Calculated properties

Calculations on the (110) surface of Mg3Gd (Fm-3m) (7.7 Å film) with PBEsol+U (remark: not the ground state) yield a total magnetic moment per atom of 1.97 μ_B/atom.